DFT results

Calculations on rhombohedral HfSc2N2 (space group R-3m) with r²SCAN yield a 11 component of the elastic stiffness tensor in Voigt notation of 337 GPa, a 12 component of the elastic stiffness tensor in Voigt notation of 73.7 GPa, a 13 component of the elastic stiffness tensor in Voigt notation of 52.0 GPa, a 33 component of the elastic stiffness tensor in Voigt notation of 268 GPa, a 44 component of the elastic stiffness tensor in Voigt notation of 27.4 GPa and a 14 component of the elastic stiffness tensor in Voigt notation of -11.7 GPa.